Calculations on Mg₂Pt₂SbTe [P4̄m2] with DFT-r2SCAN yield a calculated density of 9.04 g/cm³, a decomposition energy ΔE_d (compound minus competing phases) of 41 meV/atom, an atomisation energy per atom of 4.04 eV atom⁻¹ and a D(E_F) of 0.26 per eV per atom.

With DFT-r2SCAN, we obtain for Li₃InV₂O₈ [C2/m] a calculated density of 3.85 g/cm³, a decomposition energy ΔE_d (compound minus competing phases) of 16 meV/atom and an atomisation energy per atom of 5.22 eV atom⁻¹.

Experimentally, Rh (Fm-3m) has a cohesive energy of 556 kJ/mol, or 5.76 eV per atom (enthalpy of atomization). Experimentally, Rh (fcc, Fm-3m) has a density of 12.44 g/cm³ (293 K). With DFT-r2SCAN, we obtain for Rh [R3m] a calculated density of 12.10 g/cm³, a decomposition energy ΔE_d (compound minus competing phases) of 86 meV/atom, an atomisation energy per atom of 5.35 eV atom⁻¹ and a D(E_F) of 1.30 per eV per atom.

Calculations on CsOs₈Si₆As₂ [P4/mmm] with DFT-r2SCAN yield a calculated density of 11.81 g/cm³, a decomposition energy ΔE_d (compound minus competing phases) of 96 meV/atom, an atomisation energy per atom of 6.12 eV atom⁻¹ and a D(E_F) of 0.41 per eV per atom.

Calculations on Li₅Ag₃Be₄F₁₆·4H₂O [P1] with DFT-r2SCAN yield a calculated density of 2.94 g/cm³, a decomposition energy ΔE_d (compound minus competing phases) of 22 meV/atom and an atomisation energy per atom of 4.21 eV atom⁻¹.

With DFT-r2SCAN, we obtain for CdZn₃O₄ [P6₃mc] a calculated density of 6.02 g/cm³, a decomposition energy ΔE_d (compound minus competing phases) of 31 meV/atom and an atomisation energy per atom of 3.59 eV atom⁻¹.

With DFT-r2SCAN, we obtain for ZnAl₃GeN₅ [Cm] a calculated density of 4.45 g/cm³, a decomposition energy ΔE_d (compound minus competing phases) of 25 meV/atom and an atomisation energy per atom of 5.10 eV atom⁻¹.

With DFT-r2SCAN, we obtain for LuHf2Pt3Sn2Bi [P-4m2] a calculated density of 13.00 g/cm³, a decomposition energy ΔE_d (compound minus competing phases) of 13 meV/atom and an atomisation energy per atom of 5.84 eV atom⁻¹.

Experimentally, TaTe2 (C2/m) has a density of 9.4 g/cm³. Calculations on 1T'-TaTe₂ [C2/m] with rev-vdW-DF2 yield a calculated density of 9.16 g/cm³, a decomposition energy ΔE_d (compound minus competing phases) of -41 meV/atom and a D(E_F) of 0.36 per eV per atom.

In the lab, Ca0.5Th0.5AsO4 (alloy, zircon, I41/amd) shows a density of 5.489 g/cm³ (X-ray density from lattice constants). Calculations on CaTh(AsO4)2 [I-4m2] with DFT-r2SCAN yield a calculated density of 5.45 g/cm³ and an atomisation energy per atom of 5.59 eV atom⁻¹.

As measured, Nb (Im-3m) has a density of 8.5 g/cm³ (298 K, rounded value) and a cohesive energy of 725.9 kJ/mol, or 7.523 eV per atom (atomisation enthalpy at 298 K). With DFT-r2SCAN, we obtain for Nb [P6/mmm] a calculated density of 8.29 g/cm³, a decomposition energy ΔE_d (compound minus competing phases) of 169 meV/atom, an atomisation energy per atom of 6.26 eV atom⁻¹ and a D(E_F) of 1.08 per eV per atom.

Calculations on K₂ZrO₂(O₂) [P1̄] (ISPIN = 1) with DFT-r2SCAN yield a calculated density of 3.30 g/cm³ and an atomisation energy per atom of 4.99 eV atom⁻¹.